Within r²SCAN, AgCuS in Fddd is found to have an energy above the ground-state hull of 58 meV/atom, an E_coh of 3.38 eV/atom and a density ρ of 5.99 g/cm^3. In the lab, AgCuS (stromeyerite, Cmcm) shows a density of 6.194 g/cm³ (X-ray density).